Calculated properties

MACE-MPA-0 (machine-learned potential) run on Cu2RuSc4Zn [R-3m] (remark: without LO-TO splitting) finished: maximum zone-center phonon frequency (no LO-TO splitting) = 216 1/cm
HSE06 run on MnO6RaTe [P312], at a pressure of 4 GPa finished: net magnetic moment μ = 0.3 μB per atom
HSE06 run on Ru8Si [I4/mmm], +2.4% uniaxial strain along [110], other dimensions held finished: DOS within ~0.2 eV of EF = 0.635 states/eV per atom, ΔE vs. the undeformed cell = 11.55 meV/atom, σ_uniaxial (tensile > 0) = 11.37 GPa
PET-OMat-S (machine-learned potential) run on Ga3In3P2Sb4 [Cm], biaxial ε∥ = +1.5%, (001) plane finished: ΔE vs. the undeformed cell = 3.903 meV/atom, mean in-plane stress (negative in compression) = 1.391 GPa